a (10-10)-oriented Nb<sub>3</sub>Te<sub>4</sub> surface in P6<sub>3</sub>/m was studied in DFT-r2SCAN, where its surface energy equals 0.49 J/m².